Computed values

When Fe₂NiZnN [No. 123] is calculated with r²SCAN+rVV10, the formation energy is -0.14 eV/atom.